Calculations on a single Au adatom on graphene under 1.5% of biaxial tension with r2SCAN+rVV10 yield a nearest C neighbor distance in the transition-state geometry of the most favorable hop of 2.47 Å, a Δz from the clean surface's topmost atom, at the saddle point of the hop with the lowest activation energy of 2.44 Å, a Bader charge at the transition state of the lowest-barrier hop of -0.06 e and an adatom local spin magnetic moment, magnitude, by Hirshfeld analysis at the saddle of the minimum-barrier hop of 0.80 Bohr magnetons.